First-principles data

Within r2SCAN on HSE06 geometries, an interstitial iron atom paired with germanium at a substitutional site in Si (charge +1, spin 3/2, about Cs symmetry, nucleus: Si with 4 Si at 2.35 to 2.39 Å and 1 Fe at 2.78 Å, 2.78 Å from the atom with the most spin, mean of 2 alike) is found to have an atomic spin population (Voronoi partitioning) of -0.019 electrons.